First-principles data

When Li3Mg2IrO6 (C2/m) is calculated with r2SCAN, the quadrupole coupling size (Ir) is 456 MHz and the highest NQR line (Ir) is 228 MHz.
When Zr2CuAu (Pmma) is calculated with r2SCAN, the quadrupole coupling size (Au) is 170 MHz and the highest NQR line (Au) is 90.9 MHz.
When AuRhNiTi (Pmmm, No. 47) is calculated with r2SCAN, the quadrupole coupling size (Au) is 143 MHz and the highest NQR line (Au) is 72.3 MHz.
When AlAuCa (Pnma, No. 62) is calculated with r2SCAN, the quadrupole coupling size (Au) is 312 MHz and the highest NQR line (Au) is 158 MHz.